Calculated properties

crystal & symmetry & system & theory & remark & result \\
\hline
SnSi$_{5}$ & P3m1, no. 156 & lattice fixed to that of GeSi$_{5}$ & rSCAN & - & density of states within about 0.2 eV of the Fermi level 0.058 states/eV per atom \\
Hf2Ti3N5 & Immm & - & DFT (PBE) & - & density of states within about 0.2 eV of the Fermi level 0.368 states/eV per atom \\
face-centered cubic aluminium & - & under an applied pressure of 4.5 GPa & r²SCAN+D4 & - & density of states within about 0.2 eV of the Fermi level 0.326 states/eV per atom; mean Fermi velocity 15.58 10⁵ m/s \\
PdAuSn8 & C222 & +3% biaxial strain in the (100) plane, other dimensions held & DFT (r2SCAN) & doubtful & density of states within about 0.2 eV of the Fermi level 0.404 states/eV per atom; energy relative to the unstrained cell 16.78 meV/atom \\
Sb & Pm-3m & at 2 GPa & DFT (PBEsol) & - & density of states within about 0.2 eV of the Fermi level 0.463 states/eV per atom; mean Fermi velocity 16.38 10⁵ m/s \\
AuSn & Pnma, no. 62 & - & DFT (PBE) & - & density of states within about 0.2 eV of the Fermi level 0.411 states/eV per atom \\
BiVSe4 & P-6m2 & - & DFT (LDA) & doubtful: the cell isn't fully relaxed & density of states within about 0.2 eV of the Fermi level 0.944 states/eV per atom; largest spin moment on one atom 0.000 μB \\
WNbSe$_{2}$Te$_{2}$ & P3m1, no. 156 & - & LDA+SOC & - & density of states within about 0.2 eV of the Fermi level 0.595 states/eV per atom \\